Calculated properties

Calculations on C6Si5Ta (space group P3m1) with rSCAN yield a DOS near EF (about ±0.4 eV) of 0.155 states/eV per atom.
With PBEsol, we obtain for BaLuP2Pd2 (space group C2/m) a DOS near EF (about ±0.4 eV) of 0.354 states/eV per atom and a frequency of the highest optical mode at Γ in the computed cell of 332.1 cm-1.
Calculations on Ca2MgSr (space group Cmmm) with r2SCAN yield a DOS near EF (about ±0.4 eV) of 1.017 states/eV per atom and a frequency of the highest optical mode at Γ in the computed cell of 192.2 cm-1.
With r2SCAN+D3(BJ), we obtain for AlIn2S2Se2 (space group C2/m) a DOS near EF (about ±0.4 eV) of 0.211 states/eV per atom and an E_mix (ref. In3Se2S2 and Al3Se2S2, both C2/m) of 38.70 meV/atom.
Calculations on ordered CaCuSb0.25As0.75 (space group I4mm) with r2SCAN+SOC yield a DOS near EF (about ±0.4 eV) of 0.084 states/eV per atom and an E_mix (ref. CaCuAs and CaCuSb, both P4/nmm) of 11.69 meV/atom.
Calculations on W4Mo2C3Si3 (space group P3m1) with TM yield a DOS near EF (about ±0.4 eV) of 0.444 states/eV per atom.
Calculations on AlFe2Mn4Pb (space group I4/mmm) with r2SCAN yield a DOS near EF (about ±0.4 eV) of 0.701 states/eV per atom, a spin polarization P close to the Fermi level of -42.10 % and a maximum site-projected spin moment of 3.697 μ_B.
Calculations on Ge5Sb3 (space group Pm-3m) with HSEsol yield a DOS near EF (about ±0.4 eV) of 0.472 states/eV per atom and a frequency of the highest optical mode at Γ in the computed cell of 152.9 cm-1.
Calculations on ordered PdNi2Zn2.5Cd0.5 (space group I4/mmm) with rev-vdW-DF2 yield a DOS near EF (about ±0.4 eV) of 0.376 states/eV per atom.
With PBEsol, we obtain for ordered Hf0.5Ti0.5V2Mn3 (space group I4/mmm) a DOS near EF (about ±0.4 eV) of 0.639 states/eV per atom, a spin polarization P close to the Fermi level of -14.02 %, a Hill-averaged shear modulus GH of 102.2 GPa, a Young's modulus (Voigt–Reuss–Hill average) of 266.5 GPa, a frequency of the highest optical mode at Γ in the computed cell of 361.4 cm-1 and a maximum site-projected spin moment of 0.389 μ_B.
With rMS-RPBEl, we obtain for Pt2ScZn (space group Fmmm) a DOS near EF (about ±0.4 eV) of 0.295 states/eV per atom.
Calculations on HfZr3Se6Te2 (space group P3m1) with HSEsol yield a DOS near EF (about ±0.4 eV) of 0.137 states/eV per atom.
Calculations on C2N3Nb6O (space group Cm) (-1.2% equibiaxial strain in (001)) with HSE06 yield a DOS near EF (about ±0.4 eV) of 0.116 states/eV per atom, an E(ε) − E(0) of 6.234 meV/atom and a mean in-plane stress (negative in compression) of -7.362 GPa.
Calculations on C3N3Ti5W (space group P4mm) with r2SCAN yield a DOS near EF (about ±0.4 eV) of 0.304 states/eV per atom.
Calculations on VCrNbC3 (space group C2) with PBEsol yield a DOS near EF (about ±0.4 eV) of 0.630 states/eV per atom, a spin polarization P close to the Fermi level of 23.65 %, a frequency of the highest optical mode at Γ in the computed cell of 768.0 cm-1 and a maximum site-projected spin moment of 1.319 μ_B.
Calculations on Co3NiSi8 (space group Pm-3m) (ε_biax = +4.5% in the (110) plane, all other strains zero) with HSE06 yield a DOS near EF (about ±0.4 eV) of 0.265 states/eV per atom, an E(ε) − E(0) of 60.19 meV/atom and a mean in-plane stress (negative in compression) of 15.56 GPa.
With r2SCAN, we obtain for Bi2InP2Tl3 (space group C2) a DOS near EF (about ±0.4 eV) of 0.122 states/eV per atom, a frequency of the highest optical mode at Γ in the computed cell of 288.3 cm-1 and an E_mix (ref. In2PBi and Tl2PBi, both I-42d) of 2.38 meV/atom.
Calculations on GeMoO2 (space group C2/m) with rVV10 (remark: doubtful) yield a DOS near EF (about ±0.4 eV) of 0.415 states/eV per atom.
Calculations on Hf2P6Y3Zr (space group C2/m) with PBEsol yield a DOS near EF (about ±0.4 eV) of 0.349 states/eV per atom, a Hill-averaged shear modulus GH of 72.80 GPa, a Young's modulus (Voigt–Reuss–Hill average) of 181.6 GPa, a frequency of the highest optical mode at Γ in the computed cell of 348.9 cm-1, an E_mix (ref. YHfP2 and YZrP2, both R-3m) of -0.346 meV/atom and a Poisson's ratio (Hill) of 0.247.
With N12, we obtain for Cu2SnTe3 (space group Cm) a DOS near EF (about ±0.4 eV) of 0.196 states/eV per atom.
Calculations on CCo6In2N (space group Fm-3m) with PBEsol+SOC yield a DOS near EF (about ±0.4 eV) of 0.900 states/eV per atom, a maximum site-projected spin moment of 0.777 μ_B and a maximum on-site orbital magnetic moment (absolute value) of 0.041 μ_B.
Calculations on AlGe5Ni4Rh2 (space group I4/mmm) with HSE06 yield a DOS near EF (about ±0.4 eV) of 0.379 states/eV per atom.
Calculations on B2 RuSc with PBEsol yield a DOS near EF (about ±0.4 eV) of 0.912 states/eV per atom, a Hill-averaged shear modulus GH of 58.08 GPa, a Young's modulus (Voigt–Reuss–Hill average) of 155.1 GPa, a C11 of 258.1 GPa, a C12 of 105.8 GPa and a C44 of 48.39 GPa. Measurements on it find a Young's modulus of 155 GPa (B2).
Calculations on Ag2Ca3Mg (space group P4/mmm) with AM05 yield a DOS near EF (about ±0.4 eV) of 0.733 states/eV per atom.
With HSE12s+SOC, we obtain for Cr2MnMo3V6 (space group Cmmm) (+2.4% axial strain along [010] at fixed cross-section) a DOS near EF (about ±0.4 eV) of 0.614 states/eV per atom.
Calculations on Bi3La3Se2TeY3 (space group Cm) with r2SCAN+D3(BJ)-ATM yield a DOS near EF (about ±0.4 eV) of 0.449 states/eV per atom and an E_mix (ref. LaYBiTe and LaYBiSe, both R3m) of 7.935 meV/atom.
Calculations on Y3Zn2CdIn6 (space group C2/m) with LDA yield a DOS near EF (about ±0.4 eV) of 0.381 states/eV per atom.
With PBEsol, we obtain for Ca2Pd4SiGeAs2 (space group Amm2) a DOS near EF (about ±0.4 eV) of 0.461 states/eV per atom, a Hill-averaged shear modulus GH of 30.97 GPa, a Young's modulus (Voigt–Reuss–Hill average) of 84.51 GPa, a frequency of the highest optical mode at Γ in the computed cell of 346.9 cm-1, an E_mix (ref. CaPd2SiAs and CaPd2GeAs, both I4mm) of -0.330 meV/atom and a Poisson's ratio (Hill) of 0.365.
Calculations on Al2CuHf (space group C2/m) with HSE06 yield a DOS near EF (about ±0.4 eV) of 0.284 states/eV per atom.
With PBEsol, we obtain for LaCuPt2Zn2 (space group Cccm) a DOS near EF (about ±0.4 eV) of 0.423 states/eV per atom, a Hill-averaged shear modulus GH of 62.65 GPa, a Young's modulus (Voigt–Reuss–Hill average) of 163.6 GPa, a frequency of the highest optical mode at Γ in the computed cell of 275.0 cm-1, a Poisson's ratio (Hill) of 0.306 and a polycrystalline longitudinal elastic wave velocity vl of 4.369 km s⁻¹.
Calculations on ordered ZrHf0.75Ti0.25Ge (space group I-42m) (constrained to the Zr4TiNb3Ge4 lattice) with r2SCAN yield a DOS near EF (about ±0.4 eV) of 0.646 states/eV per atom.
With rVV10, we obtain for Mo2Ru4Si5Ti (space group I4/mmm) a DOS near EF (about ±0.4 eV) of 0.520 states/eV per atom.